Q: What does r2SCAN+rVV10 give for ClCsI2Sr [Pnma]?
A: The volume per atom is 43.7 Å3/atom.

Task: estimate the r²SCAN result for H6Mn2Th [Imm2].
Answer: volume per atom 9.0 Å3/atom

Task: estimate the r2SCAN+rVV10 result for AlLiSe4Zn2 [I-42m].
Answer: volume per atom 22.5 Å3/atom

Q: What does r²SCAN give for BaCuSTe2Y [Cmcm]?
A: The volume per atom is 28.1 Å3/atom.

Task: estimate the r²SCAN result for Sr2CoRuO6 [P-1].
Answer: volume per atom 11.9 Å3/atom

Task: estimate the r²SCAN result for Ag2MgNd [R-3m].
Answer: volume per atom 22.6 Å3/atom

Task: estimate the PBE result for Be2Ru [P-62m].
Answer: volume per atom 9.6 Å3/atom

Task: estimate the r²SCAN result for BeCaH4 [I4_1/amd].
Answer: volume per atom 10.8 Å3/atom